In₇S₁₀ [R32] by r²SCAN+rVV10 → avg. on-site spring constant k of In 159 N/m, avg. on-site spring constant k of S 127 N/m
Tl₂SnS₃ [C2/m] by r²SCAN and r²SCAN+rVV10 → optical dielectric constant 7.57, index of refraction (n) 2.75, birefringence magnitude 0.102, R (below E_g) 0.218, high-frequency polarizability α_∞ 26.7 Å³ per formula unit, ω_LO,max 380 cm-1
LaCoRuO₆ [P312] by r²SCAN+U (remark: has imaginary modes) → frequency of the most unstable phonon mode -25 cm-1
Sr₅Co₂N₄ [P4/ncc], 300 K by r2SCAN → lattice thermal conductivity along the a axis within a single 100 nm grain 1.5 W/(m K), κ_L ∥ b (within one 100 nm grain) 1.5 W/(m K), c-axis lattice thermal conductivity of a single 100 nm grain 1.8 W/(m K)
Er2NiAs2 [P63/mmc], holes by HSE06 → 900 K Seebeck coefficient when doped to 1e+18 carriers per cubic centimeter -26 uV/K, 900 K Seebeck coefficient when doped to 1e+19 carriers per cubic centimeter -26 uV/K, 900 K Seebeck coefficient when doped to 1e+20 carriers per cubic centimeter -24 uV/K, 900 K Seebeck coefficient when doped to 1e+21 carriers per cubic centimeter -1 uV/K
BaAuTeF [P4/nmm] by r²SCAN+rVV10 (remark: has imaginary modes; without LO-TO splitting) → highest Γ-point phonon frequency 237 cm-1
NaLiNi(PO₄)F [P2₁/c] by r²SCAN+U → c_v at 298 K 0.794 J/(g K)
wurtzite AlSb by r²SCAN+rVV10 and r²SCAN → position of the strongest Raman peak 316 cm-1, strongest Raman peak area as % of total spectral area 44, Raman efficiency of the strongest peak 420 ×10⁻⁹ per cm per sr, spectrally integrated Raman efficiency (all bands) 960 ×10⁻⁹ per cm per sr, average ion-clamped dielectric constant 10.00 [observed: AlSb (F-43m): electronic permittivity 10.24 (300 K)]